First-principles data

| Crystal | Symmetry | Functional | Modulus of rigidity [GPa] | Young's modulus [GPa] |
|---|---|---|---|---|
| Sc2Mn3Si | P63/mmc, #194 | r2SCAN | 71 | 164 |
| SrIrAs | I41md, #109 | r2SCAN | 38 | 102 |
| Th2TcAuSnTe | R3m | r2SCAN | 36 | 97 |
| Fe8Co2Al9Si | P4/m, #83 | r2SCAN | 94 | 232 |
| NaIO3 | R3c, #161 | r2SCAN | 21 | 52 |
| szomolnokite (FeSO4·H2O) | C2/c, #15 | r2SCAN+U | 25 | 64 |
| Mn4Ni3As4 | P-43m | r2SCAN | 48 | 125 |
| Ti3Mn6Al2Ge2 | R-3m, #166 | PBEsol | 86 | 225 |